ScTe2(0001) surface [P-3m1] was studied in r2SCAN+rVV10, where its workfunction equals 5.99 eV.
The (100) surface of Sc3Ag2Zn2 [Immm] was studied in r2SCAN meta-GGA, where its workfunction equals 3.43 eV.
The (010) surface of Zr3AlGe2Si3 [Cmcm] was studied in r2SCAN meta-GGA, where its workfunction equals 4.51 eV.
Within r2SCAN meta-GGA, Ni2CoB(011) surface [Pnma] is found to have a workfunction of 4.61 eV.
CsCl-type BeNi(110) surface (spin polarisation off) was studied in r2SCAN meta-GGA, where its workfunction equals 5.21 eV.
The (311) surface of Ni2TiIn [Fm-3m] (no spin) was studied in r2SCAN meta-GGA, where its workfunction equals 4.11 eV.
ZnRh2Ge(331) surface [Fm-3m] was studied in r2SCAN meta-GGA, where its workfunction equals 4.61 eV.
The (13-1) surface of CoRh2S4 [C2/m] (no spin) was studied in r2SCAN+rVV10, where its workfunction equals 5.17 eV.
The (22-1) surface of ScTiCo2Si2 [P21/c] was studied in r2SCAN meta-GGA, where its workfunction equals 4.09 eV.
Mo3NaN4(0001) surface [P-3m1] was studied in r2SCAN meta-GGA, where its workfunction equals 2.40 eV.
Within r2SCAN meta-GGA, the (01-13) surface of SrZr2ON2 [P-3m1] is found to have a workfunction of 2.49 eV.
OsAsSe(001) surface [P21/c] was studied in r2SCAN+rVV10, where its workfunction equals 4.90 eV.